Simulation summary

DFT-HSE06 gives Nb₃MoAl₂C₂ (P3m1, No. 156) a DOS near EF (about ±0.2 eV) of 0.308 states/eV per atom.

PBEsol+D3 predicts that CaZn₂Si₂ (I4/mmm, No. 139) has a DOS near EF (about ±0.2 eV) of 0.212 states/eV per atom.